hydroxylated β-Ga2O3(010) at a terminal OH coverage of 5.8 nm⁻² and a bridging OH coverage of 5.8 nm⁻², Zr atom (in C6H18N3Zr; bonded to 3 N, and to 4 O of the surface) of the adsorbed product of the step O-H* + Zr(NMe2)4 → O-Zr(NMe2)3* + HNMe2, 0.73 nm⁻² coverage | r2SCAN+rVV10 (remark: the product may have lower forms) | d_min(Zr–N): 2.07 angstrom | longest Zr–N bond length: 2.39 angstrom | shortest Zr–O bond length to the surface: 2.17 angstrom | Zr-O bond length to surface (max): 2.63 angstrom | height along the surface normal, measured from the adsorbate-free slab's topmost heavy atom: 0.2 angstrom
amorphous Ta2O5 with 4.7 OH groups/nm², Zr atom (in C9H24N3Zr; bonded to 3 N, and to 2 O of the surface) of the adsorbed product of the step O-H* + Zr(NEtMe)4 → O-Zr(NEtMe)3* + HNEtMe, 0.79 nm⁻² coverage | r2SCAN+rVV10 (remark: one small patch, and a learned potential made the glass; the surface is metastable, as it has a lower form; the product may have lower forms) | d_min(Zr–N): 2.03 angstrom | longest Zr–N bond length: 2.13 angstrom | shortest Zr–O bond length to the surface: 2.11 angstrom | Zr-O bond length to surface (max): 2.35 angstrom | height along the surface normal, measured from the adsorbate-free slab's topmost heavy atom: 0.4 angstrom